crystal; space group; case; method; remark; result
VCr7; I4/mmm; (100) surface, 4.0 Å film; HSE06; -; DOS within ~0.2 eV of E_F 0.848 states/eV per atom
ZrCu2Si2(100) surface; I4/mmm, no. 139; 11.2 Å thick film; MVS; -; DOS within ~0.2 eV of E_F 0.416 states/eV per atom
CaIn2SnBi2; Pmc21; (110) surface, 8.6 Å film; PBEsol; doubtful; DOS within ~0.2 eV of E_F 0.194 states/eV per atom
IrRhZnGa(110) surface; F-43m, no. 216; 8.5 Å thick film; PBEsol; doubtful; DOS within ~0.2 eV of E_F 0.556 states/eV per atom
CaAuZn2; Cmcm, no. 63; -; HSEsol; -; DOS within ~0.2 eV of E_F 0.466 states/eV per atom
LaNiGa; P63/mmc; (11-20) surface, 4.3 Å film; PBEsol; -; DOS within ~0.2 eV of E_F 0.970 states/eV per atom
TaMo; P4/nmm, no. 129; -; HSE06; -; DOS within ~0.2 eV of E_F 0.602 states/eV per atom
nickel(II) telluride(11-20) surface; R3m, no. 160; 5.2 Å thick film; r²SCAN+rVV10+SOC; -; DOS within ~0.2 eV of E_F 0.684 states/eV per atom
TiW4(100) surface; I4/m, no. 87; 10.6 Å thick film; PBEsol; -; DOS within ~0.2 eV of E_F 0.769 states/eV per atom
Ti2TaFe(110) surface; P4/mmm, no. 123; 10.5 Å thick film; r2SCAN; -; DOS within ~0.2 eV of E_F 0.843 states/eV per atom
HfTa5Mn6(010) surface; Cmmm, no. 65; 19.4 Å thick film; optPBE-vdW; -; "DOS within ~0.2 eV of E_F 0.597 states/eV per atom; spin polarisation of the electronic states near the Fermi level -8.12 %; maximum site-projected spin moment 1.341 μB"
Y2Nb2C3; C2/m, no. 12; -; v2-sregTM; -; DOS within ~0.2 eV of E_F 0.484 states/eV per atom